Calculated properties

HSE06 run on defect complex of a threefold-coordinated vacancy and an adjacent lanthanum impurity in HfO₂ at Δμ(O) = −4.5 eV (remark: Fermi level 2 eV below the conduction edge) finished: formation energy = 2.75 eV